cubic OV by PBE → spin moment per V atom 1.72 Bohr magnetons
D022 Ni3V by vdW-DF2 → spin moment per V atom 0.00 Bohr magnetons, spin moment per Ni atom 0.00 Bohr magnetons
Magnéli phase O9V5 by BEEF-vdW → spin moment per V atom 1.31 Bohr magnetons
D022 Al3V by MS2 → spin moment per V atom 0.00 Bohr magnetons
cubic Laves phase HfV2 by PBE0 → spin moment per V atom 1.73 Bohr magnetons
MoPt2-type Pt2V by B3LYP → spin moment per V atom 1.74 Bohr magnetons
lacunar spinel GaSe8V4 (F-43m, cubic) by optB88-vdW → spin moment per V atom 1.18 Bohr magnetons
tetragonal V5Ge3 (vanadium germanide) (I4/mcm, tetragonal) by SCAN → spin moment per V atom 0.80 Bohr magnetons
orthorhombic ClOV (Pmmn, orthorhombic) by r²SCANh → spin moment per V atom 1.51 Bohr magnetons [experiment: ordered moment = 1.48 μB (orthorhombic, for V, 4 K)]
rhombohedral O3V2 by revTPSS → spin moment per V atom 1.20 Bohr magnetons [experiment: ordered moment = 1.2 μB (for V)]
orthorhombic V-Au compound VAu2 (Cmcm, orthorhombic) by PBEsol → spin moment per V atom 1.67 Bohr magnetons
cubic AlV4S8 (aluminum vanadium sulfide) (F-43m, cubic) by rev-vdW-DF2 → spin moment per V atom 0.42 Bohr magnetons
C15 ZrV2 (Fd-3m) by rVV10 → spin moment per V atom 0.00 Bohr magnetons
A15 V3Ga (Pm-3n) by HSE06+D3 → spin moment per V atom 1.62 Bohr magnetons
1T-Se2V by HSE06+D3 → spin moment per V atom 1.35 Bohr magnetons
orthorhombic KV4O10 (potassium vanadium oxide) (Cmcm, orthorhombic) by vdW-DF3-opt2 → spin moment per V atom 0.00 Bohr magnetons